First-principles data

Bi2CuO4 (I4cm), (100) surface, a half-occupied layer of Cu termination above O, from the bulk band edges by r2SCAN meta-GGA -> E_vac − E_CBM 3.63 eV
ordered HgTe0.2Se0.8 (P3m1), (11-20) surface, Hg5TeSe4 termination above Hg5TeSe4 by r2SCAN+rVV10 -> Δz of surface Te (positive away from the slab center) 0.48 Å, Δz of surface Se (positive away from the slab center) 0.09 Å
Hf0.625Nb0.375O2 (P21/c), disordered solid solution by r2SCAN meta-GGA -> ΔH_f -3.38 eV atom⁻¹
SmAgSi (P-62m), (0001) surface, Ag3Si2 termination above Sm3Si by r2SCAN meta-GGA -> work function Φ 4.76 eV
FeSi2 (Cmce) by r2SCAN with HSE06 band edges -> p-type Fermi-level pinning energy relative to the valence band maximum -0.08 eV, n-type Fermi-level limit below the conduction band edge 0.17 eV
rock-salt TaC (Fm-3m), C and Ta on each other's sites, charge: 0 by r2SCAN meta-GGA -> site-exchange energy for two neighboring atoms 16.15 eV
LaMg2NbN4 (Pmn21), C substituting for N, Wyckoff site 2a, x = 0, y = 0.14, z = 0.53 by DD-RSH-CAM (remark: further charges may be stable) -> trap level E_t − E_v (3+/0) 1.53 eV, trap depth E_c − E_t (3+/0) 2.43 eV, trap level E_t − E_v (0/-) 1.75 eV, trap depth E_c − E_t (0/-) 2.21 eV
ScAlTeO6 (P-31c), (10-11) surface, a half-occupied layer of ScO2 termination above Al, from the bulk band edges by HSE06 hybrid DFT -> VBM depth below vacuum 7.91 eV